Within r2SCAN meta-GGA, Zn2Ag6Ba in P4/mmm is found to have a ρ × λ (worst axis) of 15.6 ×10⁻¹⁶ Ω m². Within r2SCAN+rVV10, Cr3Te4 in C2/m is found to have a ρ × λ (worst axis) of 63.6 ×10⁻¹⁶ Ω m² and a transport spin polarization of 99 %. Within r2SCAN meta-GGA, ScMgSe2 in R-3m is found to have a ρ × λ (worst axis) of 30.2 ×10⁻¹⁶ Ω m². Within r2SCAN meta-GGA, AlGa8Mg6 in R-3 is found to have a ρ × λ (worst axis) of 12.9 ×10⁻¹⁶ Ω m². Zn3Y2Sr in P4/mmm was studied in r2SCAN meta-GGA, where its ρ × λ (worst axis) equals 33.9 ×10⁻¹⁶ Ω m². Zn6ZrMg in Amm2 was studied in r2SCAN meta-GGA, where its ρ × λ (worst axis) equals 18.9 ×10⁻¹⁶ Ω m². SrPdIn in Pnma was studied in r2SCAN meta-GGA, where its ρ × λ (worst axis) equals 32.6 ×10⁻¹⁶ Ω m². YCoGa5 in P4/mmm was studied in r2SCAN meta-GGA, where its ρ × λ (worst axis) equals 27.6 ×10⁻¹⁶ Ω m². Ga5Ba6N in R-3c was studied in r2SCAN meta-GGA, where its ρ × λ (worst axis) equals 115 ×10⁻¹⁶ Ω m². Bi5In2Ba2 in P4/mmm was studied in r2SCAN+rVV10, where its ρ × λ (worst axis) equals 24.8 ×10⁻¹⁶ Ω m². Ta6NbCo6 in R-3m was studied in r2SCAN meta-GGA, where its ρ × λ (worst axis) equals 19.1 ×10⁻¹⁶ Ω m² and its transport spin polarization equals -5 %. AuNb7 in P4/mmm was studied in r2SCAN meta-GGA, where its ρ × λ (worst axis) equals 9.77 ×10⁻¹⁶ Ω m².